Compound  Symmetry  System  Method  Result
In2SeS  Cm  -  PBEsol+D3(BJ)  volume 26.5 Å³/atom
SnPtSe4  -  free-standing 2D crystal, in-plane strain: +2%, biaxial  LDA  lowest optical phonon at the zone centre (negative if imaginary) 78.62 cm⁻¹
2H-AgGaO2  P6_3/mmc  (0001) biaxial strain, ε = -2.4%  GGA-PBE  lattice constant a 2.966 Å; lattice constant c 12.63 Å; density 7.235 g/cm³; mean distance to the nearest neighbour 2.032 Å; shortest distance from Ag to its first shell of neighbours 2.118 Å; longest distance from Ag to its first shell of neighbours 2.118 Å
MgPb3O4  P4mm  -  revTPSS  hole mass (harmonic mean over directions) 1.853 m_e